## Al2Cr7 (No. 164)
DFT-PBEsol results
DOS within ~0.2 eV of E_F: 0.777 states/eV per atom
Hill-averaged shear modulus G_H: 102.4 GPa
Young's modulus E in the Hill approximation: 266.9 GPa
C11: 366.4 GPa
C12: 174.7 GPa
C13: 134.8 GPa

## Fr2TlScCl6 (Fm-3m)
PBEsol+SOC results
C44: 3.41 GPa
Poisson's ratio from the Hill-averaged bulk and shear moduli: 0.344

## CdZnAt4 (No. 82), 1:1 superlattice
rev-vdW-DF2 results
ΔE_f: -0.62 eV atom⁻¹

## Cs2GeF2Cl4 (I4/mmm)
HISS results
calculated bandgap energy: 5.26 eV

## CuNb2CS2 (No. 156), (11-20) biaxial strain, ε = -1%
DFT-PBEsol results
lowest optical-branch frequency at the BZ center (negative for an imaginary mode): 100.7 1/cm

## C15 ZrCr2 (Fd-3m)
PET-OMAD-S (machine-learned potential) results
longitudinal wave velocity of the polycrystalline aggregate: 5.288 km/s
transverse wave speed c_T in a polycrystalline solid: 2.016 km/s
θ_D^el: 278.6 K

## LiNb3O8 (C2/c)
r2SCAN+D3(BJ) results
hole effective mass (harmonic mean over directions): 1.943 m_e

## WCu3 (Pm-3m), on the lattice of WRu3
hybrid DFT (HSE06) results
remark: without LO-TO splitting
highest phonon wavenumber at q = 0 (without LO–TO splitting): 176 1/cm

## BiAu2Cs4Sb (No. 38)
DFT-PBEsol results
remark: doubtful
electron effective mass m*: 0.65 m_e

## GaMnGe (No. 129), -1.6% [100] uniaxial strain
DFT-PBEsol results
lowest optical-branch frequency at the BZ center (negative for an imaginary mode): 93.53 1/cm

## PdPtHf4 (No. 123), +2.4% [001] uniaxial strain
hybrid DFT (HSE06) results
remark: doubtful
E_strained − E_unstrained: 3.111 meV/atom

## NaK2RbBr4 (No. 10)
rev-vdW-DF2 results
hole effective mass (harmonic mean over directions): 1.247 m_e

## PtSr3O4 (No. 139)
SOGGA11 results
calculated bandgap energy: 1.84 eV

## SnGe4Se4Te (No. 160), (0001) biaxial strain, ε = -0.75%
hybrid DFT (HSE06) results
calculated bandgap energy: 0.29 eV

## Sr2SeH2 (No. 164)
hybrid DFT (HSE06) results
calculated minimum direct band gap: 3.667 eV

## Nb4TeS7 (P3m1)
rVV10 results
DOS within ~0.4 eV of E_F: 0.573 states/eV per atom
Hill-averaged shear modulus G_H: 26.63 GPa
Young's modulus E in the Hill approximation: 65.70 GPa
ω_max(Γ) of the simulation cell: 360.5 1/cm
E_mix (ref. NbTe2 and NbS2, both P-3m1): 6.712 meV/atom
Poisson's ratio from the Hill-averaged bulk and shear moduli: 0.233